Calculated properties

transition-state theory on rev-vdW-DF2//r²SCAN+rVV10 run on bare Ru(0001), reaction Ru(tmm)(CO)3 → Ru(tmm)(CO)2* + CO* (Ru(tmm)(CO)3 = tricarbonyl(trimethylenemethane)ruthenium) at a full inhibitor layer of benzoic acid (bound by PhCOOH → C7H5O2* + ½ H2; 1.9 per nm²), 1.57 nm² cell, gas at 10 Pa (remark: not checked against measurements; from a constrained structure, not a true saddle; the inhibitors move aside, over an unknown barrier; the top is only an upper limit; the top may be a constrained point on the way into the layer; with estimated vibrations) finished: log10(r_net / s⁻¹) per site at 150 °C, competing reactions neglected = -17.6, log10(r_net / s⁻¹) per site at 250 °C, competing reactions neglected = -14.4, log10(r_net / s⁻¹) per site at 350 °C, competing reactions neglected = -12.2